trigonal Nb3C [P-31m, #162] was studied in r2SCAN, where its crystallographic density D_x equals 7.79 g/cm3, its decomposition energy ΔE_d (compound minus competing phases) equals 130 meV atom⁻¹, its cohesive energy equals 7.04 eV per atom and its density of states at the Fermi level equals 0.59 per eV per atom.
Within r2SCAN+U, ilmenite-type CuVO3 [R-3] is found to have a crystallographic density D_x of 5.47 g/cm3.
MoCu3 [P4/mmm] was studied in r2SCAN, where its crystallographic density D_x equals 9.50 g/cm3, its decomposition energy ΔE_d (compound minus competing phases) equals 134 meV atom⁻¹, its cohesive energy equals 4.19 eV per atom and its density of states at the Fermi level equals 0.47 per eV per atom.
orthorhombic CrMn2Te3 [Ibam, #72] was studied in r2SCAN, where its crystallographic density D_x equals 5.20 g/cm3, its decomposition energy ΔE_d (compound minus competing phases) equals 92 meV atom⁻¹ and its cohesive energy equals 3.24 eV per atom.
Within r2SCAN+rVV10, V4SiAs4 [P21/m] is found to have a crystallographic density D_x of 6.23 g/cm3, a decomposition energy ΔE_d (compound minus competing phases) of 74 meV atom⁻¹, a cohesive energy of 4.63 eV per atom and a density of states at the Fermi level of 0.31 per eV per atom.
LaNbO3(O2) [P21/c] was studied in r2SCAN+rVV10, where its crystallographic density D_x equals 5.67 g/cm3 and its cohesive energy equals 6.43 eV per atom.
hexagonal Mn2As2Se5 [P6_3/mmc, #194] was studied in r2SCAN+rVV10, where its crystallographic density D_x equals 5.59 g/cm3 and its cohesive energy equals 3.41 eV per atom.
Within r2SCAN+rVV10, IrO(AsO4) [P212121] is found to have a crystallographic density D_x of 6.22 g/cm3.